Computed values

triclinic TaSbO4F2 (space group P-1, no. 2); r²SCAN; ΔH_f: -2.50 eV per atom